DFT results

Task: estimate the r²SCAN+rVV10 result for C9H4ClErN2O8 [P-1].
Answer: average QTAIM charge of Er 2.33 e, average QTAIM charge of C 0.60 e, average QTAIM charge of O -1.17 e, average QTAIM charge of N -1.28 e, average QTAIM charge of H 0.21 e and average QTAIM charge of Cl 3.39 e

Q: What does DFT (r2SCAN) give for Ba4Ge5Si2 [No. 10]?
A: The average QTAIM charge of Ba is 1.19 e, the average QTAIM charge of Ge is -0.75 e and the average QTAIM charge of Si is -0.52 e.